Compound  Symmetry  Theory  Reciprocal of the direction-averaged inverse hole effective mass [m_0]
YTlSSe  R3m  revPBE  0.318
LuNbO₄  P4̄m2  r2SCAN  1.486